{"compound": "AuInSn", "space_group": "P63mc", "system": "neutral Au vacancy, 24-atom cell", "method": "TM", "density of states within about 0.4 eV of the Fermi level [states/eV per atom]": 0.425}
{"compound": "PtRh3Mn", "space_group": "P2_1/m", "system": "(010) surface, 5.7 Å film", "method": "PBEsol", "remark": "not the ground state", "mean distance to the nearest neighbour [Å]": 2.590, "distance between the film's outermost nuclei [Å]": 3.821, "shortest distance between two atoms [Å]": 2.548}
{"compound": "RuNi2Cu", "space_group": "P-6m2", "system": "(11-20) surface, 6.4 Å film", "method": "HSE06", "work function [eV]": 4.48}
{"compound": "In3AsSb2", "space_group": "C2/m", "system": "(100) surface, 9.1 Å film", "method": "r2SCAN", "work function [eV]": 4.38}
{"compound": "Zr5Te4", "space_group": "I4/m", "system": "(001) surface, 5.7 Å film", "method": "HISS", "calculated band gap [eV]": 0.00}
{"compound": "AlFeCr2", "space_group": "F-43m", "method": "BLYP", "remark": "doubtful", "density of states within about 0.4 eV of the Fermi level [states/eV per atom]": 0.922, "spin polarisation near the Fermi level [%]": -53.20, "largest spin moment on one atom [μB]": 1.147}
{"compound": "Au3Pt", "space_group": "Pmm2", "method": "HSE06", "density of states within about 0.4 eV of the Fermi level [states/eV per atom]": 0.309}
{"compound": "Bi4SSe5", "space_group": "Cm", "method": "rev-vdW-DF2", "formation energy [eV per atom]": -0.40}